DFT results

SrRu₂GeAs (I4mm), neutral vacant Sr site, 25-atom cell / rev-vdW-DF2 / density of states within about 0.4 eV of the Fermi level 0.554 states/eV per atom
ordered In₀.₂₅Ga₀.₇₅Se₀.₈₇₅S₀.₁₂₅ (P3m1), neutral vacant Se site (site 6 of 7), 48-atom cell, from the pure elements / LDA (remark: doubtful: it includes the strain energy of another functional's geometry) / formation energy 3.04 eV
Y6FeSn2 (P-62m), (10-10) surface, 13.9 Å film / r²SCAN / density of states within about 0.2 eV of the Fermi level 0.669 states/eV per atom / spin polarisation near the Fermi level -2.76 % / largest spin moment on one atom 2.496 μB
Ta₂NbAl₂, (100)-cut slab, about 14 Å thick (on the ordered crystal's own axes), with Ga for the outermost Al / PBEsol / density of states within about 0.2 eV of the Fermi level 0.627 states/eV per atom
LaMnSi (P4/nmm), (100) surface, 10.0 Å film / rev-vdW-DF2 / net magnetic moment 0.57 μB per atom
AgCu₃ (P4/mmm), neutral vacant Cu site (next to 12 Cu), 32-atom cell, Cu-rich / SOGGA / formation energy 1.29 eV
Hf6O (R-3), neutral H interstitial, 28-atom cell, O-rich / vdW-DF-cx (remark: doubtful: it includes the strain energy of another functional's geometry) / formation energy -0.46 eV
MnCo3 (P-6m2), (11-20) surface, 4.9 Å film / HSE06 (remark: doubtful: it includes the strain energy of another functional's geometry) / surface energy 0.45 J/m²
Hf3TaSe8 (P2/m), sheet, 1 layer / HSE06+D3(BJ) / calculated band gap 0.00 eV
ordered GaSe₀.₇₅S₀.₂₅ (Pmc2₁), As atom occupying a Se lattice site (site 3 of 3), 1 in 12 / r²SCAN+D3(BJ) / lattice constant a 3.736 Å / lattice constant b 6.467 Å / lattice constant c 15.68 Å / mean distance from the doped site to its 3 nearest neighbours 2.378 Å / change in volume per atom -0.795 %
Ca3RhZn3 (P-1), Sr substituting for Ca (8-fold site), 1 in 12 / r²SCAN (remark: doubtful: it includes the strain energy of another functional's geometry) / substitution energy 0.22 eV
Sc₅SiSe₃S (Cm) / HSE06 / calculated band gap 0.00 eV